Calculated properties

Crystal; Symmetry; Case; Method; Remark; Result; measured
VMnAlC; P-3m1; P3m1 ordering, 0% unlike pairs; PBE; -; "density 5.133 g/cm³; mean distance to the nearest neighbour 2.169 Å"; -
Pb2Ge2Se3Te; Pm; -; rev-vdW-DF2; -; "density 6.699 g/cm³; mean distance to the nearest neighbour 2.795 Å; lattice constant a 4.457 Å; lattice constant b 4.207 Å; lattice constant c 12.22 Å; β of the conventional cell 91.98 °"; -
SiO2; Pnma; at 8 GPa; PBE+D3(BJ); -; "density 3.460 g/cm³; mean distance to the nearest neighbour 1.661 Å; shortest distance from Si to another atom 1.625 Å"; SiO2 (α tridymite, C2/c) at ambient pressure: density 2270 kg/m³
SbB3N4; Pm; -; rev-vdW-DF2; -; "density 4.577 g/cm³; mean distance to the nearest neighbour 1.562 Å; lattice constant a 4.506 Å; lattice constant b 2.626 Å; lattice constant c 6.450 Å; β of the conventional cell 92.20 °"; -
VCo3; I4/mmm; -; PBEsol; -; "density 8.944 g/cm³; mean distance to the nearest neighbour 2.456 Å; lattice constant a 3.473 Å; lattice constant c 7.010 Å; mean distance from the Co site to its 12 nearest neighbours 2.463 Å"; -
PdPt5; P-6m2; -; PBE; -; "density 19.12 g/cm³; mean distance to the nearest neighbour 2.761 Å; lattice constant a 2.761 Å; lattice constant c 14.24 Å; mean distance from the Pt site to its 12 nearest neighbours 2.812 Å"; -
Nb2TaGeO8; Pmm2; -; PBEsol; -; "density 7.476 g/cm³; mean distance to the nearest neighbour 2.046 Å; lattice constant a 3.483 Å; lattice constant b 3.507 Å; lattice constant c 10.32 Å; mean distance from the Nb site to its 4 nearest neighbours 2.037 Å"; -
HfV4N5; I4/m; -; r2SCAN; -; "density 7.981 g/cm³; mean distance to the nearest neighbour 1.988 Å; lattice constant a 6.740 Å; lattice constant c 4.142 Å; mean distance from the V site to its 6 nearest neighbours 2.118 Å"; -
InVO4; I41/amd; -; PBEsol; -; "density 5.197 g/cm³; mean distance to the nearest neighbour 1.783 Å; lattice constant a 6.816 Å; lattice constant c 6.322 Å; mean distance from the In site to its 8 nearest neighbours 2.306 Å"; InVO4 (phase not stated): density 4.61 g/cm³ (crystalline phase)
Sr2ZrRuO6; P4/mmm; -; PBEsol; not the ground state; "density 5.892 g/cm³; mean distance to the nearest neighbour 2.152 Å; lattice constant a 4.027 Å; lattice constant c 8.056 Å; mean distance from the Ru site to its 4 nearest neighbours 1.986 Å"; -
Mg5CuO6; P2/m; -; PBE; -; "density 4.034 g/cm³; mean distance to the nearest neighbour 2.070 Å; lattice constant a 5.172 Å; lattice constant b 3.034 Å; lattice constant c 7.376 Å; β of the conventional cell 91.53 °"; -
ScP; P63/mmc; -; PBEsol; -; "density 2.813 g/cm³; mean distance to the nearest neighbour 2.581 Å; lattice constant a 4.471 Å; lattice constant c 5.177 Å; mean distance from the Sc site to its 4 nearest neighbours 2.583 Å"; ScP (Fm-3m): density 3.28 g/cm³ (X-ray)
GeTiO3; Pm-3m; -; PBEsol; -; "density 4.942 g/cm³; mean distance to the nearest neighbour 2.079 Å; lattice constant a 3.840 Å; mean distance from the Ge site to its 12 nearest neighbours 2.715 Å"; -
CaZnO2; P-4m2; -; LDA; -; "density 4.178 g/cm³; mean distance to the nearest neighbour 2.049 Å; lattice constant a 3.456 Å; lattice constant c 9.149 Å; mean distance from the Ca site to its 4 nearest neighbours 2.194 Å"; -
WReS2Te2; P-6m2; -; PBE+D3(BJ); -; "density 9.570 g/cm³; mean distance to the nearest neighbour 2.569 Å; lattice constant a 3.242 Å; lattice constant c 13.14 Å; mean distance from the Re site to its 6 nearest neighbours 2.710 Å"; -
TaSiC2; P63mc; -; PBE; -; "density 7.764 g/cm³; mean distance to the nearest neighbour 1.970 Å; lattice constant a 3.225 Å; lattice constant c 11.07 Å; mean distance from the Ta site to its 4 nearest neighbours 2.088 Å"; -
In3Al2GaO9; P-3m1; -; PBE; -; "density 6.262 g/cm³; mean distance to the nearest neighbour 1.980 Å; lattice constant a 5.305 Å; lattice constant c 6.661 Å; mean distance from the In site to its 12 nearest neighbours 2.675 Å"; -
BeHgS2; P4/mmm; -; PBE; -; "density 6.364 g/cm³; mean distance to the nearest neighbour 2.570 Å; lattice constant a 3.728 Å; lattice constant c 5.140 Å; mean distance from the Be site to its 6 nearest neighbours 2.614 Å"; -
B1 CsF; -; -; PBEsol; -; "density 4.772 g/cm³; mean distance to the nearest neighbour 2.979 Å; lattice constant a 5.957 Å; mean distance from the F site to its 6 nearest neighbours 2.979 Å"; density 4.64 g/cm³ (single crystal), a = 6.01 Å (rock-salt, 298 K)
MnVS4; P-6m2; -; PBE+D3(BJ); -; "density 4.081 g/cm³; mean distance to the nearest neighbour 2.298 Å; lattice constant a 3.093 Å; lattice constant c 11.50 Å; mean distance from the Mn site to its 6 nearest neighbours 2.270 Å"; -
Zr2Si3O10; C2; -; r2SCAN; -; "density 1.721 g/cm³; mean distance to the nearest neighbour 1.689 Å; lattice constant a 11.40 Å; lattice constant b 12.70 Å; lattice constant c 7.777 Å; β of the conventional cell 133.0 °"; -
PbSi3C2Ge2; P3m1; -; PBEsol; -; "density 5.969 g/cm³; mean distance to the nearest neighbour 2.176 Å; lattice constant a 3.167 Å; lattice constant c 14.76 Å; mean distance from the Pb site to its 10 nearest neighbours 3.174 Å"; -
Mg3Sc; Pm-3m; -; PBEsol; -; "density 2.176 g/cm³; mean distance to the nearest neighbour 3.168 Å; lattice constant a 4.480 Å; mean distance from the Sc site to its 12 nearest neighbours 3.168 Å"; -
SnSc2Te4; R-3m; -; rVV10; -; "density 5.380 g/cm³; mean distance to the nearest neighbour 2.987 Å; lattice constant a 4.275 Å; lattice constant c 42.06 Å; mean distance from the Sn site to its 6 nearest neighbours 3.192 Å"; -
ZrTi2Ni2Si3; Pm; -; PBEsol; -; "density 5.657 g/cm³; mean distance to the nearest neighbour 2.374 Å; lattice constant a 4.622 Å; lattice constant b 3.678 Å; lattice constant c 6.732 Å; β of the conventional cell 94.75 °"; -
bcc Sb; -; -; PBE; -; "density 7.460 g/cm³; mean distance to the nearest neighbour 3.277 Å; lattice constant a 3.785 Å; mean distance from the Sb site to its 8 nearest neighbours 3.277 Å"; Sb (alpha (grey), rhombohedral, R-3m): density 6.68 g/cm³ (298 K)
Fe; Fm-3m; -; PBEsol; -; "density 9.368 g/cm³; mean distance to the nearest neighbour 2.410 Å; lattice constant a 3.408 Å; mean distance from the Fe site to its 12 nearest neighbours 2.410 Å"; "a = 3.59 Å (fcc, metastable fcc phase); Fe (cubic): density 7874 kg/m³ (298 K)"
HfPtVTe6; P3m1; -; PBE+D3(BJ); -; "density 8.478 g/cm³; mean distance to the nearest neighbour 2.754 Å; lattice constant a 3.899 Å; lattice constant c 17.71 Å; mean distance from the Pt site to its 6 nearest neighbours 2.665 Å"; -
ordered Ta0.5Nb0.5C; Imm2; -; PBE; -; "density 10.64 g/cm³; mean distance to the nearest neighbour 2.274 Å; lattice constant a 3.054 Å; lattice constant b 5.756 Å; lattice constant c 5.290 Å; mean distance from the C site to its 6 nearest neighbours 2.276 Å"; -
CoMo3; Immm; -; PBEsol; not the ground state; "density 10.13 g/cm³; mean distance to the nearest neighbour 2.607 Å; lattice constant a 3.154 Å; lattice constant b 4.291 Å; lattice constant c 8.401 Å; mean distance from the Co site to its 8 nearest neighbours 2.664 Å"; -
LiPtGaCl6; P-31c; -; r2SCAN; -; "density 4.449 g/cm³; mean distance to the nearest neighbour 2.418 Å; lattice constant a 6.133 Å; lattice constant c 11.10 Å; mean distance from the Pt site to its 6 nearest neighbours 2.510 Å"; -
tetragonal SrZrO3; -; -; PBE; -; "density 5.317 g/cm³; mean distance to the nearest neighbour 2.208 Å; lattice constant a 5.810 Å; lattice constant c 8.396 Å; mean distance from the Zr site to its 6 nearest neighbours 2.105 Å"; density 5.3 g/cm³ (tetragonal perovskite, 1173 K, theoretical density), a = 5.85, c = 8.295 Å (tetragonal, high-temperature form, above 900 C)